DFT-r2SCAN run on orthorhombic BiB3O6 finished: bulk over shear modulus = 1.29, longitudinal sound speed = 6.90 km/s, transverse sound speed = 4.26 km/s, mean sound speed = 4.69 km/s, Debye temperature = 676 K, minimum lattice thermal conductivity = 2.0 W/(m K)
DFT-r2SCAN run on In3Ga5O12 (Ia-3d) finished: bulk over shear modulus = 2.27, longitudinal sound speed = 6.36 km/s, transverse sound speed = 3.35 km/s, mean sound speed = 3.75 km/s, Debye temperature = 500 K, minimum lattice thermal conductivity = 1.5 W/(m K)
DFT-r2SCAN run on Tb2Ni5C3 (P4/mbm) (remark: metallic, and in good metals electrons carry most of the heat) finished: bulk over shear modulus = 2.25, longitudinal sound speed = 5.68 km/s, transverse sound speed = 3.00 km/s, mean sound speed = 3.36 km/s, Debye temperature = 428 K, minimum lattice thermal conductivity = 1.2 W/(m K)
DFT-r2SCAN run on PrNiB4 (I4/mmm) (remark: metallic, and in good metals electrons carry most of the heat) finished: bulk over shear modulus = 1.25, longitudinal sound speed = 7.86 km/s, transverse sound speed = 4.89 km/s, mean sound speed = 5.39 km/s, Debye temperature = 729 K, minimum lattice thermal conductivity = 2.0 W/(m K)